Calculated properties

The reaction O-SiMe(OMe)2* + H2O → O-SiMe(OH)(OMe)* + MeOH (co-reactant's ligand exchange; following O-H* + SiMe(OMe)3 → O-SiMe(OMe)2* + MeOH; the grafted Si is bonded to one O of the surface) on α-cristobalite SiO$_{2}$(101) slab with 4.9 single Si–OH groups per square nanometer of surface (1.63 nm² surface cell) was studied in HSE06-D3(BJ)//r²SCAN+rVV10, where its calculated E$_{LUMO}$ − E$_{HOMO}$ of the thin slab before the step (surface states counted) equals 7.40 eV, its highest occupied level of the slab relative to the vacuum level before the reaction equals -8.23 eV, its slab LUMO energy relative to vacuum before the reaction step equals -0.83 eV, its calculated band gap of the thin slab at the transition state (surface states included) equals 6.21 eV, its calculated band gap of the thin slab after the reaction step (surface states included, any gas-phase product removed) equals 6.88 eV and its highest occupied orbital energy E$_{HOMO}$ of the reacted slab (vacuum level at zero, any gaseous product desorbed) equals -8.15 eV.